compound  symmetry  functional  result
chloraluminite (AlCl₃·6H₂O)  -  r2SCAN+rVV10  calculated min. direct gap 5.71 eV
Ca2YAgSe4  P2/m  HSE  calculated min. direct gap 2.10 eV; calculated band-gap energy (incl. SOC) 1.59 eV
Na2CeYTe4  P2/m  HSE  calculated min. direct gap 1.95 eV
Hg3SbAsS3  P21/c  HSE  calculated min. direct gap 2.07 eV; calculated band-gap energy (incl. SOC) 1.94 eV; calculated Eg^dir (with SOC) 2.03 eV
NaAgBrCl  P-6m2  HSE  calculated min. direct gap 3.21 eV; calculated band-gap energy (incl. SOC) 3.03 eV
MgCdO₂  I-42d  r²SCAN  calculated min. direct gap 1.67 eV
TlAgCuBr3  P21/m  HSE  calculated min. direct gap 3.20 eV; calculated band-gap energy (incl. SOC) 3.05 eV; calculated Eg^dir (with SOC) 3.07 eV
Ni₂MnF₆  P-31m  HSE  calculated min. direct gap 5.13 eV